DFT results

1. MnAlSiO5 [#58], gap: HSE06, wavelength: 589, thickness: 500: r2SCAN+U with independent particles and HSE06's gap, where absorption reaches 1 per μm (remark: by direct transitions alone, 0.19 eV above the indirect gap) photon energy at α = 1 × 10⁴ cm⁻¹ 4.07 eV
2. CdSb2Se4 [#12], gap: HSE06, wavelength: 589, thickness: 500: r2SCAN with independent particles and HSE06's gap, where absorption reaches 1 per μm (remark: by direct transitions alone, 0.27 eV above the indirect gap) photon energy at α = 1 × 10⁴ cm⁻¹ 1.69 eV
3. Ca4MgO5 [#79], gap: HSE06, wavelength: 589, thickness: 500: r2SCAN with independent particles and HSE06's gap, where absorption reaches 1 per μm (remark: by direct transitions alone, 0.31 eV above the indirect gap) photon energy at α = 1 × 10⁴ cm⁻¹ 6.03 eV
4. CdBeS2 [#33], gap: HSE06, wavelength: 589, thickness: 500: r2SCAN with independent particles and HSE06's gap, where absorption reaches 1 per μm photon energy at α = 1 × 10⁴ cm⁻¹ 3.66 eV
5. rock-salt SrO, gap: HSE06, wavelength: 589, thickness: 500: r2SCAN with independent particles and HSE06's gap, where absorption reaches 1 per μm (remark: by direct transitions alone, 0.09 eV above the indirect gap) photon energy at α = 1 × 10⁴ cm⁻¹ 4.89 eV
6. MnGa2Se4 [I-4], gap: HSE06, wavelength: 589, thickness: 500: r2SCAN with independent particles and HSE06's gap, where absorption reaches 1 per μm photon energy at α = 1 × 10⁴ cm⁻¹ 2.77 eV
7. ZnAs [Pbca], gap: HSE06, wavelength: 589, thickness: 500: r2SCAN with independent particles and HSE06's gap, where absorption reaches 1 per μm (remark: by direct transitions alone, 0.50 eV above the indirect gap) photon energy at α = 1 × 10⁴ cm⁻¹ 1.40 eV
8. AgHg2GaTe4 [I-42m], gap: HSE06, wavelength: 589, thickness: 500: r2SCAN+rVV10 with independent particles and HSE06's gap, where absorption reaches 1 per μm photon energy at α = 1 × 10⁴ cm⁻¹ 0.67 eV